Crystal & Symmetry & System & Theory & Ionisation energy [eV] \\
\hline
C₆O₂F₄ (100) & P2₁/c, no. 14 & - & r2SCAN+rVV10 & 7.46 \\
Li2SrSiO4 & P3121 & (10-10) surface & DFT (r2SCAN) & 4.49 \\
TiCu₂Te₃ (20-1) & C2/m, no. 12 & - & r2SCAN+rVV10 & 4.83 \\
ZnMg₂S₃ (010) & Fdd2, no. 43 & - & DFT (r2SCAN) & 6.69 \\
famatinite-type InGa3P4 & I-42m & (102) surface & DFT (r2SCAN) & 5.52 \\
SrIBr & Pnma & (011) surface & r2SCAN+rVV10 & 6.69 \\
Cu₄SiP₈ (100) & I4₁/a, no. 88 & - & DFT (r2SCAN) & 4.81 \\
Bi₄Sb₂Se₃ (0001) & P-3m1, no. 164 & - & r2SCAN+rVV10 & 5.73 \\